Computed values

gaseous Mn(CO)4 (name: tetracarbonylmanganese) was studied in PBE0-D3(BJ)//ωB97X-D3(BJ) (remark: a ground state's spin is unsure), where its quartet-state electronic energy with respect to the doublet state equals 0.27 eV.
gaseous MoH2F2⁺ (doublet, rearranged, cation of: difluorodihydridomolybdenum) was studied in PBE0-D3(BJ)//ωB97X-D3(BJ), where its quartet-state electronic energy with respect to the doublet state equals 0.07 eV.
gaseous Rh(NMe2)⁻ (doublet, anion of: (dimethylamido)rhodium) was studied in B2GP-PLYP-D3(BJ)//ωB97X-D3(BJ), where its quartet-state electronic energy with respect to the doublet state equals 0.05 eV.
gaseous Zr(NEtMe)2⁻ (doublet, anion of: bis(ethylmethylamido)zirconium) was studied in PBE0-D3(BJ)//ωB97X-D3(BJ), where its quartet-state electronic energy with respect to the doublet state equals 0.35 eV.
gaseous TaS (name: tantalum monosulfide) was studied in B2GP-PLYP-D3(BJ)//ωB97X-D3(BJ) (remark: a ground state's spin is unsure), where its quartet-state electronic energy with respect to the doublet state equals 0.34 eV.
gaseous RuCp (name: (cyclopentadienyl)ruthenium) was studied in ωB97M-V//ωB97X-D3(BJ), where its quartet-state electronic energy with respect to the doublet state equals 0.24 eV.
Within ωB97M-V//ωB97X-D3(BJ), gaseous PtOCl2⁻ (doublet, anion of: dichlorooxoplatinum) is found to have a quartet-state electronic energy with respect to the doublet state of 0.20 eV.
Within r2SCAN-D4//ωB97X-D3(BJ), gaseous RuMeCl3⁻ (doublet, anion of: trichloro(methyl)ruthenium) (remark: a ground state's spin is unsure) is found to have a quartet-state electronic energy with respect to the doublet state of -0.11 eV.
gaseous Ru(C6H6)⁺ (doublet, cation of: (benzene)ruthenium) was studied in B2GP-PLYP-D3(BJ)//ωB97X-D3(BJ), where its quartet-state electronic energy with respect to the doublet state equals 0.52 eV.
gaseous OsOCl2⁻ (doublet, anion of: dichlorooxoosmium) was studied in PBE0-D3(BJ)//ωB97X-D3(BJ), where its quartet-state electronic energy with respect to the doublet state equals 0.32 eV.
gaseous Co(allyl)⁺ (doublet, cation of: (allyl)cobalt) was studied in r2SCAN-D4//ωB97X-D3(BJ), where its quartet-state electronic energy with respect to the doublet state equals 0.39 eV.
gaseous Ta(NtBu)H⁻ (doublet, anion of: (tert-butylimido)hydridotantalum) was studied in ωB97M-V//ωB97X-D3(BJ), where its quartet-state electronic energy with respect to the doublet state equals 0.40 eV.
Within ωB97M-V//ωB97X-D3(BJ), gaseous Fe(NO)2⁺ (doublet, cation of: dinitrosyliron) (remark: the quartet is spin-contaminated, so the true gap may differ much; spin-contaminated) is found to have a quartet-state electronic energy with respect to the doublet state of 0.40 eV.
gaseous Mo(allyl)(CO)2 (name: (allyl)dicarbonylmolybdenum) was studied in ωB97M-V//ωB97X-D3(BJ) (remark: a ground state's spin is unsure), where its quartet-state electronic energy with respect to the doublet state equals 0.07 eV.
gaseous Hf(MeCp)Me⁻ (doublet, anion of: methyl(methylcyclopentadienyl)hafnium) was studied in PBE0-D3(BJ)//ωB97X-D3(BJ), where its quartet-state electronic energy with respect to the doublet state equals 0.30 eV.
Within B2GP-PLYP-D3(BJ)//ωB97X-D3(BJ), gaseous Mo(O)H2⁻ (doublet, anion of: dihydridooxomolybdenum) (remark: a ground state's spin is unsure) is found to have a quartet-state electronic energy with respect to the doublet state of 0.06 eV.
gaseous MoOClI⁻ (doublet, anion of: chloroiodooxomolybdenum) was studied in PBE0-D3(BJ)//ωB97X-D3(BJ), where its quartet-state electronic energy with respect to the doublet state equals 0.09 eV.
gaseous RuF3(NH2)⁺ (doublet, cation of: amidotrifluororuthenium) was studied in B2GP-PLYP-D3(BJ)//ωB97X-D3(BJ), where its quartet-state electronic energy with respect to the doublet state equals 0.86 eV.
Within B2GP-PLYP-D3(BJ)//ωB97X-D3(BJ), gaseous RhO(OH)⁺ (doublet, cation of: hydroxooxorhodium) (remark: spin-contaminated) is found to have a quartet-state electronic energy with respect to the doublet state of 0.25 eV.
Within B2GP-PLYP-D3(BJ)//ωB97X-D3(BJ), gaseous RhMeCl2⁺ (doublet, cation of: dichloro(methyl)rhodium) (remark: a ground state's spin is unsure) is found to have a quartet-state electronic energy with respect to the doublet state of 0.08 eV.
gaseous Zr(OiPr) (name: isopropoxozirconium) was studied in r2SCAN-D4//ωB97X-D3(BJ), where its quartet-state electronic energy with respect to the doublet state equals 0.08 eV.
gaseous W(CO)3⁺ (doublet, cation of: tricarbonyltungsten) was studied in ωB97M-V//ωB97X-D3(BJ), where its quartet-state electronic energy with respect to the doublet state equals 0.20 eV.